First-principles data

Q: What does transition-state theory on r²SCAN+rVV10 give for the etch step (*NH)(*O)2SiF + CH3F(g) → (*O)2SiF2···*NH(CH3) (CH3F adding across the Si-N back bond; NH in place of one of the site's O neighbours) on silanol-terminated alpha-cristobalite SiO2 (101) surface, 4.9 OH nm⁻², all single silanols (1.63 nm² cell) (remark: this method missed its lab check on barriers)?
A: The log10 of the rate of passing over the activation barrier in s⁻¹ per available site, gas reactant at 1 Torr, 25 °C is -35.4, the log10 of the rate of passing over the activation barrier in s⁻¹ per available site, gas reactant at 1 Torr, 250 °C is -19.6, the log10 of the rate of passing over the activation barrier in s⁻¹ per available site, gas reactant at 1 Torr, 600 °C is -10.9, the common logarithm of the elementary-step rate constant in s⁻¹ at 25 °C, referenced to the adsorbed state is -30.5, the common logarithm of the elementary-step rate constant in s⁻¹ at 250 °C, referenced to the adsorbed state is -12.5 and the common logarithm of the elementary-step rate constant in s⁻¹ at 600 °C, referenced to the adsorbed state is -2.9.

Q: What does transition-state theory on RPBE//r²SCAN+rVV10 give for the reaction H2(g) + Cl* → H* + HCl(g) (exchange with a surface group; the two bonds swap partners) at a surface Si atom on Cl-terminated Si(001)-(2×1) with one subsurface Ge atom directly below the reaction site (2.36 nm² cell) (remark: not checked against measurements)?
A: The log10 of the gas-surface reaction rate in s⁻¹ per free site at a reactant gas pressure of 1 Torr and 400 °C is -13.7, the log10 of the gas-surface reaction rate in s⁻¹ per free site at a reactant gas pressure of 1 Torr and 600 °C is -9.5, the log10 of the gas-surface reaction rate in s⁻¹ per free site at a reactant gas pressure of 1 Torr and 800 °C is -6.9 and the log10 of the gas-surface reaction rate in s⁻¹ per free site at a reactant gas pressure of 1 Torr and 1000 °C is -5.1.

Q: What does transition-state theory on rev-vdW-DF2//r²SCAN+rVV10 give for the reaction Si2H6(g) → Si2H5* + H* (dissociative adsorption) at two neighbouring rebonded atoms at a step's foot (bare Si and bare Si) on clean 2×1-reconstructed Si(001) surface containing rebonded SB steps (4.73 nm² cell) (remark: r2SCAN+rVV10 missed its lab check on barriers; the steps were kept buckled, though a level form with spins is lower in some methods)?
A: The log10 of the gas-surface reaction rate in s⁻¹ per free site at a reactant gas pressure of 1 Torr and 400 °C is 4.6, the log10 of the gas-surface reaction rate in s⁻¹ per free site at a reactant gas pressure of 1 Torr and 600 °C is 3.9, the log10 of the gas-surface reaction rate in s⁻¹ per free site at a reactant gas pressure of 1 Torr and 800 °C is 3.6 and the log10 of the gas-surface reaction rate in s⁻¹ per free site at a reactant gas pressure of 1 Torr and 1000 °C is 3.3.